Computed values

r2SCAN run on ZnPt2 (No. 139) finished: atomic volume = 14.5 Å³/atom
r2SCAN run on AlIrV2 (No. 216) finished: bare conduction-electron plasma energy Ep = 3.17 eV, lowest plasmon frequency = 17.91 eV, solar absorptance of an opaque sample = 49 %, visible light transmittance of a 10 nm film = 14 %, mean ε2 over 800–2500 nm (interband only, no Drude term) = 9.0
r2SCAN run on ZrSiAs (No. 129) finished: plasma energy ħω_p = 5.01 eV, root-mean-square Fermi velocity = 7.74 ×10⁵ m/s, figure of merit ρ0λ = 15.8 ×10⁻¹⁶ Ω m², lowest plasma frequency ωp = 2.36 eV, largest intraband plasma frequency = 5.90 eV, resistivity scaling figure of merit ρλ for the best axis = 11.5 ×10⁻¹⁶ Ω m²
r2SCAN run on Fe8Mn4GeSi3 (No. 166) finished: mean Bader basin volume V_Bader of Mn = 9.6 Å³, mean Bader basin volume V_Bader of Fe = 11.1 Å³, mean Bader basin volume V_Bader of Ge = 13.1 Å³, mean Bader basin volume V_Bader of Si = 11.8 Å³
HSE06 run on CsRbCuF6 (C2) finished: largest magnitude of the magnetisation integrated over one Cu-centred atomic sphere = 0.53 μ_B, largest magnitude of the magnetisation integrated over one F-centred atomic sphere = 0.13 μ_B
r²SCAN with spin–orbit coupling run on C10H9NO2Se (No. 2) finished: spin-orbit-induced spin splitting in the valence band = 0.00 meV, linear-in-k valence-band spin-splitting parameter = 0.00 eV Å, conduction-electron spin splitting = 0.00 meV, CB spin-splitting coefficient α = 0.00 eV Å
r2SCAN run on BiY4N3 (No. 194) finished: G-modulus = 69.9 GPa, E-modulus = 176 GPa, Poisson ratio (ν) = 0.26, density = 7.06 g/cm^3, bulk modulus −V(∂P/∂V) = 124 GPa, universal anisotropy index A^U = 0.01
r2SCAN run on AuPt2Sc (No. 123) finished: reflectance at a wavelength of 450 nm = 70 %, reflectance at a wavelength of 550 nm = 66 %, reflectance at a wavelength of 633 nm = 64 %, reflectance at a wavelength of 650 nm = 63 %
r2SCAN run on Ir3RuY4 (No. 139) finished: imaginary part of the interband dielectric function at 0.5 eV = 109, imaginary part of the interband dielectric function at 0.75 eV = 59, imaginary part of the interband dielectric function at 1 eV = 39, imaginary part of the interband dielectric function at 1.25 eV = 25, imaginary part of the interband dielectric function at 1.5 eV = 16, imaginary part of the interband dielectric function at 2 eV = 9.4
r²SCAN+rVV10 run on BiMnRb (No. 129) finished: mean Bader effective charge QB of Rb = 0.71 e, mean Bader effective charge QB of Mn = 0.64 e, mean Bader effective charge QB of Bi = -1.34 e
r2SCAN run on Zn4Cu4Sr3 (No. 71) finished: shortest Cu–Cu distance = 2.46 Å, dNN(Cu–Zn) = 2.49 Å, dNN(Sr–Zn) = 3.30 Å, dNN(Sr–Cu) = 3.31 Å
HSE06 run on Mn2CaSrO6 (No. 121) finished: calculated direct gap Eg^dir = 2.13 eV
r²SCAN+U+rVV10 run on NiAgF2 (No. 166) finished: n(Ag 4d) per atom summed over filled states = 9.9, occupied Ag 4d band center relative to the Fermi level = -3.79 eV, n(Ni 3d) per atom summed over filled states = 8.2, occupied Ni 3d band center relative to the Fermi level = -6.19 eV, n(F 2p) per atom summed over filled states = 5.7, occupied F 2p band center relative to the Fermi level = -8.02 eV
r²SCAN+U run on KMo3O6(PO4)2 (P21/m) finished: bulk modulus B0 = 44 GPa
r²SCAN+rVV10 run on Sn5TeSe5 (No. 12) finished: electric field gradient Vzz at Te = -12.7 ×10²¹ V/m², Te-site field-gradient asymmetry parameter = 0.72
r²SCAN shifted to the HSE06 gap run on Ba3Gd4O9 (R32) finished: E_onset (direct absorption, α = 1/μm) = 4.75 eV, calculated E_onset − Eg = 0.15 eV, E_onset (direct absorption, α = 10/μm) = 4.94 eV, coefficient of direct absorption for 589 nm light = 0.00 per μm, limiting efficiency of a 0.5-micrometre-thick solar cell based on the direct absorption spectrum = 0.0 %
r²SCAN+rVV10 run on NpAg2K2Te4 (No. 12) finished: atomic volume = 31.4 Å³/atom
r²SCAN+rVV10 run on C16H8Br6IS12 (No. 2) finished: volume-normalized absorption cross section of a small nanosphere in water (400–700 nm) = 3.4 μm²/μm³, volume-normalized absorption cross section of a small nanosphere in water (700–1350 nm) = 2.1 μm²/μm³
r²SCAN+rVV10 run on AuTeI (No. 14) finished: bulk modulus B0 = 20 GPa
r²SCAN+rVV10 run on AcSr2KSe4 (No. 10) finished: mean Bader basin volume V_Bader of K = 20.0 Å³, mean Bader basin volume V_Bader of Sr = 19.8 Å³, mean Bader basin volume V_Bader of Ac = 26.4 Å³, mean Bader basin volume V_Bader of Se = 41.7 Å³
GW (G₀W₀@r²SCAN) run on NbNaS6 (No. 9) finished: calculated band-gap energy = 2.82 eV
r2SCAN run on zinc-blende ZnSe (No. 216) finished: non-SOC r2SCAN band gap = 1.86 eV; vs experiment: band gap 2.7 eV (zincblende, 298 K)
r2SCAN run on Co2La2Br (No. 187) finished: reflectance at a wavelength of 450 nm = 42 %, reflectance at a wavelength of 550 nm = 48 %, reflectance at a wavelength of 633 nm = 43 %, reflectance at a wavelength of 650 nm = 41 %
r2SCAN run on Au2Pt2La5 (No. 64) finished: n(La 5d) per atom summed over filled states = 2.2, occupied La 5d band center relative to the Fermi level = -2.20 eV, n(La 4f) per atom summed over filled states = 0.2, occupied La 4f band center relative to the Fermi level = -2.17 eV, n(Pt 5d) per atom summed over filled states = 8.9, occupied Pt 5d band center relative to the Fermi level = -3.56 eV